Calculated properties

Crystal, Symmetry, Case, Theory, Remark, Result
Sn3NiHf2, R-3m, at the lattice parameters of Hf2NiAl3, HSE, without LO-TO splitting, top optical phonon 394 cm-1
Cu3Zn5, P4/mmm, -, HSE, doubtful: it includes the strain energy of another functional's geometry, energy of formation -0.08 eV/atom
TiHfSi, P-62m, -, r2SCAN+rVV10, -, energy of formation -0.82 eV/atom
ZrScBa2O6, Fm-3m, -, GGA-PBEsol, -, energy of formation -3.17 eV/atom
Zn4HgSe2Te3, R3m, +2.4% strain applied along the [11-20] axis, Hartree-Fock, -, "energy relative to the unstrained cell 3.230 meV/atom; uniaxial stress, positive in tension 1.393 GPa"
In5PSb4, R3m, "(0001) biaxial strain, ε = +3%", HSE, doubtful: the gap is so narrow that the bands may be crossed or inverted, calculated smallest direct gap 0.141 eV
InNaRb2Cl4, P2/m, -, vdW-DF2, -, energy of formation -1.92 eV/atom
GaIn4BSb6, C222, -, SOGGA11, doubtful: it includes the strain energy of another functional's geometry, energy of formation 0.19 eV/atom